First-principles data

When Ba3SrF8 in I4/mmm is calculated with r²SCAN, the average vibrational frequency of the barium atoms is 111 cm⁻¹, the average vibrational frequency of the strontium atoms is 136 cm⁻¹ and the average vibrational frequency of the fluorine atoms is 225 cm⁻¹.
We ran r2SCAN with spin–orbit coupling on electrons in Sr5As2P6 in C2/m and found that its thermopower S with 1e+18 carriers/cm³ at 900 K is -691 uV/K, its thermopower S with 1e+19 carriers/cm³ at 900 K is -498 uV/K, its thermopower S with 1e+20 carriers/cm³ at 900 K is -303 uV/K and its thermopower S with 1e+21 carriers/cm³ at 900 K is -120 uV/K.